1. rhombohedral BiScTe3 (#160), p-type transport: r2SCAN with spin–orbit coupling (remark: The undoped crystal's own electrons and holes change the coefficient by 10 μV/K or more up to 10¹⁹ per cm³ at 300 K, up to 10¹⁹ at 600 K and up to 10²⁰ at 900 K, and the second set's often at heavier doping and lower temperature too. Those values hang on the gap, and on giving electrons and holes the same relaxation time. r2SCAN usually makes a gap too narrow. HSE06 gives these bands a gap of 0.03 eV) Seebeck coefficient (1e+18 cm⁻³ doping, 900 K) 33 μV/K, Seebeck coefficient (1e+19 cm⁻³ doping, 900 K) 60 μV/K, Seebeck coefficient (1e+20 cm⁻³ doping, 900 K) 160 μV/K, Seebeck coefficient (1e+21 cm⁻³ doping, 900 K) 77 μV/K